First-principles data

a single V atom substituted for Mo in free-standing monolayer 2H-MoS₂ was studied in r2SCAN+rVV10 (remark: a lower bound, as the guest's own compounds aren't counted; not checked against measurements), where its ΔE_f, neutral charge state, Mo-rich, V supplied by bcc V equals 0.21 eV and its ΔE_f, neutral charge state, S-rich, V supplied by bcc V equals -2.56 eV. Ti substituting for W in free-standing monolayer 2H-WSe₂ was studied in r2SCAN+rVV10 (remark: not checked against measurements), where its E_form (neutral, hcp Ti and bcc W references) equals -0.89 eV.